Computed values

Cd3Ga2Si2As2P2S4 [Pc] by DFT (r2SCAN) -> E_compound − E_competing phases 23 meV/atom
Ba4PtSb2 [I-42d] by r²SCAN+rVV10 (remark: with spin-orbit coupling) -> E_compound − E_competing phases 55 meV/atom
MgZnSi2P4 [Pc, monoclinic] by r²SCAN+rVV10 -> E_compound − E_competing phases 20 meV/atom
TlPbCuSiO4 [P21/c] by r²SCAN+U -> E_compound − E_competing phases 45 meV/atom
Ca2Pt6B [Fm-3m, cubic] by DFT (r2SCAN) (remark: with spin-orbit coupling) -> E_compound − E_competing phases 43 meV/atom
Mn3Ni2Cu [P-3m1] by DFT (r2SCAN) -> E_compound − E_competing phases 41 meV/atom, density of states at the Fermi level 0.48 per eV per atom
Y3C2Cl [P-3m1] by hybrid DFT (HSE06) -> E_compound − E_competing phases -50 meV/atom
TlGaO2 [I-42d, tetragonal] by r²SCAN+rVV10 (remark: with spin-orbit coupling) -> E_compound − E_competing phases 32 meV/atom
cubic YOF [F-43m, cubic] by DFT (r2SCAN) -> E_compound − E_competing phases 47 meV/atom
Fe8OsAl6Si9 [P-1, triclinic] by DFT (r2SCAN) -> E_compound − E_competing phases 43 meV/atom, cohesive energy 4.83 eV per atom
VBO4 [P3_121, trigonal] by r²SCAN+U -> E_compound − E_competing phases 6 meV/atom
Cs8Mg3Zn9Te16 [P2, monoclinic] by DFT (r2SCAN) -> E_compound − E_competing phases 0 meV/atom